DFT results

According to DFT-r2SCAN, NaCr2AmO8 (I-4m2) has a bulk modulus K of 75 GPa.